Computed values

1. (11-20) MgScGaO4 surface (space group R3m, no. 160), 4.9 Å film: r²SCAN surface energy γ 1.49 J/m2
2. (001) B20 OsSi surface, 9.6 Å film: LAK vacuum work function 4.84 eV
3. ScGe2NbTe8 (space group Cm): GGA-PBEsol average distance between Ge and its 4 nearest neighbours 2.709 Å
4. ordered W0.25Mo0.75SeTe (space group P-6m2, no. 187), Bi_Se (site 2 of 2), 8.33% Bi: rev-vdW-DF2 calculated largest gap near EF 0.487 eV, calculated energy gap between occupied and unoccupied states 0.000 eV